DFT results

Crystal & Space group & System & Theory & Remark & Result \\
\hline
CsCl-type ScRu & - & (110)-oriented single crystal, current direction [001], completely diffuse boundary scattering at the surfaces & r2SCAN + a Boltzmann size-effect model & not checked against measurements; its bulk resistivity comes from a calculation that missed its lab check & thin-film resistivity at 295 K (5 nm thick) 11.1 μΩ cm; thin-film resistivity at 295 K (10 nm thick) 8.89 μΩ cm; thin-film resistivity at 295 K (20 nm thick) 7.75 μΩ cm \\
dissociation of adsorbed Si$_3$H$_8$ into adsorbed SiH$_3$SiH$_2$SiH$_2$ and H on Ni/Si-terminated NiSi(010) (b < a < c setting) & - & - & harmonic transition-state theory on r2SCAN+rVV10//rev-vdW-DF2 & the same calculation in rev-vdW-DF2 missed its lab check on barriers; an adsorbate has partly split; the barrier may be too low, as DFT didn't follow the whole path & log10 of the forward rate constant in s⁻¹ (200 °C) 10.5; log10 of the forward rate constant in s⁻¹ (300 °C) 11.0; log10 of the forward rate constant in s⁻¹ (400 °C) 11.4 \\
a-InGaZnO$_4$ model prepared by cooling at 3 K/ps & - & In atom (bonded to 5 O; to 6 O without the defect; 2.40 Å from the defect) at an O vacancy (charge +2; the missing O was bonded to 2 In, 1 Ga and 1 Zn; nearest metals In at 2.3 Å, Zn at 2.4 Å, In at 2.4 Å, Ga at 2.7 Å and Zn at 3.2 Å) & r2SCAN & not checked against measurements; a learned potential made the glass; without the cell's charged background, about 0.2 eV higher per unit of positive charge; with the core hole its sign may differ & initial-state In 1s binding-energy shift (relative to its element's mean in the defect-free film) 0.25 eV; initial-state In 1s binding-energy shift (relative to the same atom without the defect) 0.09 eV \\
zincblende Ge$_{0.5}$Si$_{0.5}$ & - & tantalum incorporated on the silicon sublattice ($\mathrm{Ta_{Si}}$), ordered approximant, charge state q = +1, Ta off-centering with interstitial–vacancy pair character, 1 x 10^20 defects per cm³, electron–phonon scattering not included & PBEsol (partly with r2SCAN force constants) + T-matrix and Boltzmann transport & the same calculation in r2SCAN missed its lab check on dopants that give free carriers; from a small supercell, whose images affect the defect strongly; the real, disordered material conducts heat much less well; the force constants are rough & lattice thermal conductivity at 300 K (free paths limited by boundaries to 20 nm) 5.15 W/(m K); lattice thermal conductivity at 300 K (free paths limited by boundaries to 100 nm) 7.97 W/(m K); lattice thermal conductivity at 300 K (free paths limited by boundaries to 1000 nm) 11.9 W/(m K) \\
initially bare Au(100), after adsorbing 11.9 Br per nm² & - & reaction HBr(g) → Br(surface) + 1/2 H2(g), 1.34 nm² cell & rev-vdW-DF2//r2SCAN+rVV10 & r2SCAN+rVV10 missed its lab check; a rebuilt layer, which a real surface needn't reach & mean reaction energy (from zero up to this coverage) -0.31 eV \\
the reaction SiCl2SiCl3* → SiCl3* + SiCl2* on Si-terminated C49-TiSi2(021) (axes a < c < b) & - & - & RPBE//rev-vdW-DF2 & - & activation barrier from the adsorbed reactant 0.75 eV \\
gas-phase DI channel e⁻ + SiF$_3$O → 2e⁻ + SiOF$_2$⁺ + F & - & - & PBE0-D3(BJ)//ωB97X-D3(BJ) & not checked against measurements & thermochemical threshold energy at 0 K 15.68 eV \\
bixbyite In$_2$O$_3$ & Ia-3 & chromium incorporated on the indium sublattice ($\mathrm{Cr_{In}}$), charge +1, spin 1, on the In site with 6 O at a mean 2.19 Å, about C2 symmetry, nucleus: In with 6 O at 2.12 to 2.32 Å, 3.37 Å from the atom with the most spin, mean of 2 alike & HSE06 & the isotropic part lacks core polarization & principal ¹¹⁵In hyperfine value (smallest in size) 30.1 MHz; principal ¹¹⁵In hyperfine value (middle in size) 30.3 MHz; principal ¹¹⁵In hyperfine value (largest in size) 33.5 MHz \\
(0001) face of beta-Si$_3$N$_4$ bearing 6.0 chlorine atoms and 6.0 NH groups per square nanometer & - & etch step (*N)2(*NH)SiCl + HCl(g) → (*N)2SiCl2···*NH2 (HCl adding across the Si-N back bond (to *NH)), 1.50 nm² surface cell & r2SCAN+rVV10 & - & zero-point correction to the activation barrier (from the adsorbed state) 0.11 eV; zero-point correction to the transition-state energy (relative to the separated reactants) 0.14 eV; zero-point correction to the adsorption energy before reaction 0.03 eV; zero-point correction to the reaction energy (from the separated reactants to the product) 0.17 eV \\
rhodium atom replacing molybdenum in a free-standing 2H-MoTe$_2$ monolayer & - & - & r2SCAN+rVV10 & a lower bound, as the guest's own compounds aren't counted; not checked against measurements & formation energy when neutral (Mo-rich, with Rh from fcc Rh) 1.23 eV; formation energy when neutral (Te-rich, with Rh from fcc Rh) 0.57 eV \\
cubic diamond (C) & - & substitutional iron dopant ($\mathrm{Fe_{C}}$), spin state with total moment 1 μB for defect charge +1 and 0 μB for defect charge 0 & DD-r2SCAN & - & mass-weighted displacement ΔQ between the charge states (+1/0) 0.20 amu^½ Å; largest displacement of an atom between the charge states (+1/0) 0.02 Å \\
third transition state in the aqueous cleavage of the Si-Si bond of Si(SiH3)F2-SiH3 (a cluster model of silicon) by HF2⁻ & - & 3 further explicit waters, etchant at 1 mol/L, associative path; at this point: Si-Si breaks & B3LYP-D4/C-PCM & - & Si-Si distance (bond to the leaving group) 3.509 Å; magnitude of the imaginary frequency 58 cm-1 \\
CoCp(CO)2 adsorbed on Si-terminated CoSi2(111) & - & - & detailed balance with unit sticking on rev-vdW-DF2 & this method missed its lab check on binding energies & log10 of the desorption rate constant in s⁻¹ (200 °C) 5.0; log10 of the desorption rate constant in s⁻¹ (300 °C) 7.3; log10 of the desorption rate constant in s⁻¹ (400 °C) 8.9 \\
tBuSH adsorbed on α-cristobalite SiO2(101) with 4.9 single silanols per nm² & - & coverage 0.61 per nm², intact & ωB97M-V//r2SCAN+rVV10 & the same calculation in r2SCAN+rVV10 missed its lab check & adsorption energy (negative if bound) -0.60 eV \\
amorphous Al2O3 with 7.2 OH per nm² & - & reaction MoCl5 → MoCl4* + Cl* at a full inhibitor layer of acetic acid (bound by AcOH + OH* → C2H3O2* + H2O; 5.4 per nm²), less one molecule per cell,, 1.11 nm² cell, gas at 10 Pa & transition-state theory on rev-vdW-DF2//r2SCAN+rVV10 & not checked against measurements; a structure isn't fully relaxed; from a constrained structure, not a true saddle; one patch of a glass that a learned potential made; the product can fall back, so it assumes a further step that takes 1 s; the reference layer relaxed to a lower form; the slab has a lower form; with estimated vibrations & log10 of the net rate per site in s⁻¹, ignoring competing reactions (250 °C) -29.0; log10 of the net rate per site in s⁻¹, ignoring competing reactions (400 °C) -25.6; log10 of the net rate per site in s⁻¹, ignoring competing reactions (550 °C) -23.5 \\
a shorted capacitor of wurtzite Al0.67Sc0.33N (0001) between Al(111) electrodes & - & 8 cation planes thick, ordered alloy with zigzag chains of the rarer cation, fcc Al strained to fit the film, abrupt single-domain model & PBEsol with a finer k-mesh on r2SCAN+rVV10 geometries & the same calculation in HSE06 missed its lab check; an electrode reconstructed & electron barrier (interface that the polarization points away from) 0.71 eV; electron barrier (interface that the polarization points toward) 0.85 eV; hole barrier (interface that the polarization points away from) 2.16 eV; hole barrier (interface that the polarization points toward) 2.01 eV \\
NiAl(110) bearing 1.1 Br per nm² on the terrace & - & etch step *Al + *Br → AlBr(g) (the Al is an adatom, and takes Br from the terrace), 0.92 nm² surface cell & RPBE//r2SCAN+rVV10 & not checked against measurements & reaction energy (to the separated products) 0.67 eV; reaction energy (to the adsorbed products, before desorption) -1.30 eV; desorption energy of the gaseous product 1.97 eV \\
gaseous Fe(nacnac)3 & - & nacnac: N,N'-dimethyl-2,4-pentanediiminato & PBE0-D3(BJ) & a ground state's spin is unsure & dipole moment 0.46 D; HOMO energy -4.66 eV; calculated HOMO-LUMO gap 3.75 eV; zero-point energy 1544.6 kJ/mol; standard entropy at 298 K 795 J/(mol K); harmonic wavenumber of the strongest infrared band 1635 cm-1 \\
Rh/Rh(111), single adatom at a B-type step & - & - & r2SCAN+rVV10 & this method missed its lab check on barriers; the slab's magnetism may be an artefact & hopping barrier on the upper terrace 0.201 eV; hopping barrier along the step's foot 0.599 eV; barrier for descending the step by a hop, from its upper edge 0.571 eV; Ehrlich-Schwoebel barrier by a hop (descent saddle less terrace saddle) 0.462 eV; barrier for descending the step by exchange, from its upper edge 0.236 eV; Ehrlich-Schwoebel barrier by exchange (descent saddle less terrace saddle) 0.127 eV \\
gas-phase dissociative ionization e⁻ + AlHMe2 → AlMe2⁺ + H + 2 e⁻ & - & - & B2GP-PLYP-D3(BJ)//ωB97X-D3(BJ) & not checked against measurements & thermochemical threshold energy at 0 K 9.64 eV \\
Pd & Fm-3m & O trapped at a vacancy, O next to 3 Pd, including the vacancy's formation, O taken from H2O with release of H2 & r2SCAN+rVV10 on rescaled r2SCAN geometries & not checked against measurements; run without spin, though r2SCAN would give the crystal moments & solution energy (without zero-point energy) 3.48 eV; solution energy (with zero-point energy from r2SCAN) 3.25 eV \\
In-Ga-Zn oxide (amorphous, 2:1:2 metal atomic ratio) & - & Ga atom (bonded to 4 O; 2.58 Å from the defect) at an O vacancy (charge +2; the missing O was bonded to 1 In and 2 Ga; nearest metals Ga at 2.6 Å, In at 2.7 Å, Ga at 2.8 Å, Zn at 3.3 Å and Ga at 3.3 Å) & r2SCAN & not checked against measurements; a learned potential made the glass; without the cell's charged background, about 0.2 eV higher per unit of positive charge; with the core hole its sign may differ & initial-state Ga 1s binding-energy shift (relative to its element's mean in the defect-free film) 0.38 eV; initial-state Ga 1s binding-energy shift (relative to the same atom without the defect) 0.41 eV \\
clean Co(0001) surface & - & reaction [C5H7O2]* + Ru(tmm)(CO)3 → [C5H7O2]Ru(tmm)(CO)2* + CO (Ru(tmm)(CO)3 = tricarbonyl(trimethylenemethane)ruthenium) at a full inhibitor layer of acetylacetone (enol) (bound by Hacac → C5H7O2* + ½ H2; 2.7 per nm²), 1.47 nm² supercell & optB88-vdW//r2SCAN+rVV10 & not checked against measurements; an unconfirmed saddle & transition-state energy (relative to the separated reactants) 1.32 eV; activation barrier (from the adsorbed state) 1.95 eV \\
ZrO$_2$ in the polar orthorhombic Pca2_1 phase & - & (101) layer strained biaxially by -3%, no domain walls, long axis as 1 and polarization direction as 3, fluorite taken as the nonpolar reference & r2SCAN+rVV10 & not checked against measurements & elastic constant C44 96 GPa; elastic constant C55 100 GPa; elastic constant C66 145 GPa \\
monoclinic ordered Hf$_{0.5}$Zr$_{0.5}$O$_2$ & Pc & complex of an oxygen self-interstitial and tungsten incorporated on the hafnium sublattice ($\mathrm{O_{i}}$–$\mathrm{W_{Hf}}$), polar orthorhombic phase, Hf and Zr in alternate (001) planes, charge 0, on the O site with 2 Hf at 2.04 to 2.13 Å and 1 Zr at 2.17 Å, atom: O with 1 W at 1.84 Å, 1 O at 2.29 Å and 2 Zr at 2.39 to 2.40 Å, part of the defect & r2SCAN ΔSCF & such values missed their lab check & core-level O 1s binding-energy shift (relative to the mean over O's sites in the perfect crystal) -0.09 eV; initial-state part of the O 1s shift (relative to the mean over O's sites in the perfect crystal) 0.35 eV; final-state (screening) part of the O 1s shift (relative to the mean over O's sites in the perfect crystal) -0.44 eV \\
Al_i in amorphous Ru$_{37}$Ta$_{37}$N$_{26}$ & - & relaxed from the largest voids, site-averaged & RPBE on r2SCAN geometries & the same calculation in r2SCAN missed its lab check; a learned potential made the glass; single hops understate the barrier to diffusion & barrier of the easiest single hop 1.26 eV; solution energy at the easiest hop's saddle (against bulk Al) 1.38 eV \\
uncovered monoclinic HfO$_2$ (-111) & - & reaction Hf* + GeCl4(g) → [1 Ge in Hf's place]* + HfCl4(g) at a top Hf atom (originally bonded to 6 O), 1.31 nm² surface cell & rev-vdW-DF2//r2SCAN+rVV10 & not checked against measurements & reaction energy of the conversion 2.34 eV \\
monoclinic (P21/c) phase of HfO$_2$ doped with Zr at 50% of cation sites in a planar arrangement filling adjacent cation layers in sequence, perpendicular to the polar phase's c axis & - & variable-cell relaxation to zero stress, Hf$_{16}$Zr$_{16}$O$_{64}$ supercell & r2SCAN & - & shortest edge of the pseudocubic cell 5.135 Å; middle edge of the pseudocubic cell 5.201 Å; longest edge of the pseudocubic cell 5.314 Å \\
a shorted capacitor of tetragonal (P4mm) PbTiO3 (001) between Pd(001) electrodes & - & 16 cation planes thick, ending in TiO2 below and PbO above, fcc Pd strained to fit the film, abrupt single-domain model, at the top electrode & PBEsol with a finer k-mesh on r2SCAN+rVV10 geometries & the same calculation in r2SCAN+rVV10 missed its lab check; carriers spilled into the film in r2SCAN+rVV10, so barriers and fields reflect a pinned band edge, not the interface; includes any change in the interface's bonding & change in the electron barrier on polarization switching (pointing away from the electrode minus toward it) 0.71 eV \\
aqueous cleavage of the Si-H bond of Si-H at a corner of a ten-atom cage cut from silicon and capped with H, as on a (111) face (a cluster model of silicon) by water & - & in neat water with 3 additional explicit waters, associative route & PBE0-D3(BJ)/SMD//B3LYP-D4 & this method missed its lab check & Gibbs energy of the reactant complex relative to the separated reactants (25 °C) 16.8 kJ/mol; Gibbs energy of the intermediate relative to the separated reactants (adduct, 25 °C) 111.6 kJ/mol; Gibbs energy of the second transition state relative to the separated reactants (Si-H breaks and 2 H transfers, 25 °C) 135.1 kJ/mol; Gibbs energy of the product complex relative to the separated reactants (25 °C) -18.4 kJ/mol \\
bare Si(100) in the p(2×2) buckled-dimer reconstruction & - & Se atom (in HSe; bonded to H, and to Si of the surface) of reacted H2Se (split into HSe (on Si) and H (on Si)), surface coverage 0.85 nm⁻² & PBEsol ΔSCF on r2SCAN+rVV10 geometries & not checked against measurements; other products may be lower & core-level Se 3d5/2 binding-energy shift (relative to Se bonded to 2 H in gaseous H2Se) -2.92 eV \\
SiO2 on Si(001) & - & Si dangling bond (backed by three Si, a model of the Pb1 centre) near the interface, 0.6 Å into the Si from interface 2, total charge 0, reaction: Si-H + H2O → Si-OH + H2 & RPBE & one path at one site in one model; the products have a lower arrangement; not checked against measurements & energy of the final state relative to the neutral passivated site alone and H2O in the gas 0.59 eV \\